DFT results

bare InP(110) surface, etch step SF4(g) → 2 F (each on 1 In) + SF2 (on 1 P) (SF4 breaking its S-F bond), 1.47 nm² surface cell / r²SCAN+rVV10 (remark: the saddle may be that of another motion) / net Bader charge on the reacting S atom at the saddle point: 2.05 e / net Bader charge on the reacting F atom at the saddle point: -0.71 e
ZnInGaO₄ (IGZO) (No. 160), silver substitutional on gallium (Ag_Ga), ordered structure, neutral charge state / PBEsol (partly with r²SCAN force constants) + T-matrix (remark: not checked against measurements; the real, disordered material conducts heat much less well) / minimum resonant phonon-scattering frequency, sharp or broad, from the phase shifts δ(ω): 2.3 THz